| Formula | Space group | System | Functional | Remark | Result |
|---|---|---|---|---|---|
| Si0.5Ge0.5(100)-(2×1), with one Cl on each dimer atom | - | etch step (*Si)GeCl3 + Cl(g) → *Si• + GeCl4(g) (Cl• breaking the last Ge-Si back bond, from the Ge side; once the site has reacted with 2 Cl2), at a site where one Ge atom starts bonded to Cl at 2.17, Cl at 2.17, Cl at 2.17, Si at 2.52 Å, 1.22 nm² cell | r2SCAN+rVV10 | this method missed its lab check on barriers; includes the strain of a crowded layer; one random arrangement of the alloy; semilocal DFT tends to lower or remove radicals' barriers; without the halogen atom's spin-orbit coupling | energy of the transition state relative to the isolated reactants 0.02 eV |
| Ti2AlC | P63/mmc | Au migration by the vacancy mechanism, on Al's site, paired with a vacancy of Al | r2SCAN meta-GGA | this method missed its lab check; diffusion in real samples may be far faster | equilibrium-vacancy diffusion activation energy with μ_Al set to bulk Al 3.77 eV |